{"formula": "ordered Cs₀.₅K₀.₅MgSb₀.₇₅As₀.₂₅", "sg": "I4mm", "xc": "PBEsol", "computed smallest valence-to-conduction band gap at the same k-point [eV]": 1.107}